Computed values

| Formula | Case | Functional | Remark | Result |
|---|---|---|---|---|
| diamond cubic Si | substitutional Au paired with substitutional C ($\mathrm{Au_{Si}}$–$\mathrm{C_{Si}}$), charge -1, spin 1, about C3v symmetry, nucleus: C with 3 Si at 1.92 Å and 1 Au at 2.26 Å, part of the defect, 2.26 Å from the atom with the most spin | HSE | - | ¹³C Fermi contact term a -5.41 MHz; ¹³C anisotropic hyperfine parameter b (A∥ = a + 2b) -1.33 MHz; spin density integrated over the atom's Voronoi cell 0.023 electrons; s-projected spin magnetization within the atom's PAW sphere -0.001 electrons; p-projected spin magnetization within the atom's PAW sphere 0.005 electrons |
| the gas-phase ion-pair formation e⁻ + CaF → Ca⁺ + F⁻ + e⁻ | - | r2SCAN-D4//ωB97X-D3(BJ) | not checked against measurements | thermodynamic threshold energy at 0 K 8.43 eV |
| gaseous NiF | name: nickel monofluoride | ωB97M-V//ωB97X-D3(BJ) | a ground state's spin is unsure; an electronic state is unsure; not a one-electron transition, so may not be a spectrum's first strong band | ΔE$_{relax}$ (anion, neutral geometry → anion geometry) -0.16 eV |
| Mo(PhEt)2 adsorbed on Mo(110) precovered with 4.6 H per nm² | 1.75 nm² cell, PhEt: ethylbenzene | rev-vdW-DF2 | this method missed its lab check on clean surfaces | energy of adsorption (negative = exothermic) -1.95 eV; adsorption energy penalty vs. the clean surface (positive = weaker binding) 0.25 eV |